Simulation summary

compound  system  method  remark  result
Ru(10-10) (clean surface)  reaction MoO2Cl2 → MoO2Cl* + Cl*, at a gas pressure of 10 Pa, in a 0.92 nm² simulation cell  transition-state theory on rev-vdW-DF2//r2SCAN+rVV10  this method missed its lab check on sticking probabilities; its electronic state is in doubt; no saddle was found; r2SCAN+rVV10's magnetism here may be an artefact; the path is probably at a poor site; the product can fall back, so it assumes a further step that takes 1 s  log10 of the site-normalized net reaction rate in s⁻¹ at 150 °C, with competing channels neglected -4.3; log10 of the site-normalized net reaction rate in s⁻¹ at 250 °C, with competing channels neglected -3.4; log10 of the site-normalized net reaction rate in s⁻¹ at 350 °C, with competing channels neglected -2.8; log10 of the site-normalized net reaction rate in s⁻¹ at 450 °C, with competing channels neglected -2.4
a-SiO2 with a surface OH coverage of 4.1 per nm²  reaction Mo(CO)6 → Mo(CO)5* + CO at a full inhibitor layer of 2,2,6,6-tetramethyl-3,5-heptanedione (enol) (bound by Hthd + OH* → C11H19O2* + H2O; 1.4 per nm²), less one molecule per cell,, at a gas pressure of 10 Pa, in a 1.45 nm² simulation cell  transition-state theory on optB88-vdW//r2SCAN+rVV10  not checked against measurements; from a constrained structure, not a true saddle; one patch of a glass that a learned potential made; the slab has a lower form; with estimated vibrations  log10 of the site-normalized net reaction rate in s⁻¹ at 150 °C, with competing channels neglected -6.0; log10 of the site-normalized net reaction rate in s⁻¹ at 250 °C, with competing channels neglected -4.9; log10 of the site-normalized net reaction rate in s⁻¹ at 350 °C, with competing channels neglected -4.2
W(110) (clean surface)  reaction MoCp2H2 → MoH(C5H5)2* + H* (MoCp2H2 = bis(cyclopentadienyl)dihydridomolybdenum) at a full inhibitor layer of butanethiol (bound by BuSH → C4H9* + S* + ½ H2; 2.7 per nm²), at a gas pressure of 10 Pa, in a 1.48 nm² simulation cell  transition-state theory on r2SCAN+rVV10  not checked against measurements; a spectator ligand has slipped on or left its metal; an unconfirmed saddle; assumes that the H is carried off; the inhibitors move aside, over an unknown barrier; the top may be a constrained point on the way into the layer; with estimated vibrations  log10 of the site-normalized net reaction rate in s⁻¹ at 150 °C, with competing channels neglected -1.5; log10 of the site-normalized net reaction rate in s⁻¹ at 250 °C, with competing channels neglected -1.4; log10 of the site-normalized net reaction rate in s⁻¹ at 350 °C, with competing channels neglected -1.3
amorphous Si3N4 with 4.3 NH2 and 4.3 NH per nm², carrying the product of N-H* + Mo(NtBu)2(NMe2)2 → N-Mo(NtBu)2(NMe2)* + HNMe2  reaction Mo(NtBu)2(NMe2)* + H2 → MoH(NtBu)2* + HNMe2, at a gas pressure of 10 Pa, in a 2.33 nm² simulation cell  transition-state theory on ωB97M-V//r2SCAN+rVV10  not checked against measurements; its edge-sharing tetrahedra may be unusually reactive; one patch of a glass that a learned potential made; the adsorbed and transition states count from slightly different forms of the surface; the reference surface relaxed to a lower form; the slab has a lower form  log10 of the site-normalized net reaction rate in s⁻¹ at 150 °C, with competing channels neglected -14.8; log10 of the site-normalized net reaction rate in s⁻¹ at 250 °C, with competing channels neglected -11.5; log10 of the site-normalized net reaction rate in s⁻¹ at 350 °C, with competing channels neglected -9.3; log10 of the site-normalized net reaction rate in s⁻¹ at 450 °C, with competing channels neglected -7.8
a-HfO2 with a surface OH coverage of 6.7 per nm²  reaction [CH3O3S]* + HfCp(NMe2)3 → NMe2* + [CH3O3S]Hf(C5H5)(NMe2)2* (HfCp(NMe2)3 = (cyclopentadienyl)tris(dimethylamido)hafnium) at a full inhibitor layer of methanesulfonic acid (bound by MeSO3H + OH* → CH3SO3* + H2O; 4.2 per nm²), at a gas pressure of 10 Pa, in a 1.19 nm² simulation cell  transition-state theory on r2SCAN+rVV10  not checked against measurements; from a constrained structure, not a true saddle; in the adsorbed product the ligand only bridges to the surface; one patch of a glass that a learned potential made; other bonds change too; the product can fall back, so it assumes a further step that takes 1 s; with estimated vibrations  log10 of the site-normalized net reaction rate in s⁻¹ at 150 °C, with competing channels neglected -22.6; log10 of the site-normalized net reaction rate in s⁻¹ at 250 °C, with competing channels neglected -19.7; log10 of the site-normalized net reaction rate in s⁻¹ at 350 °C, with competing channels neglected -18.2